Computed values

PBEsol predicts that orthorhombic WHf₂ (Cmmm) has a longest distance from W to its first shell of neighbours of 2.639 Å. PBE gives C1b MnNiSb (remark: without LO-TO splitting) a highest zone-center phonon of 227 cm-1.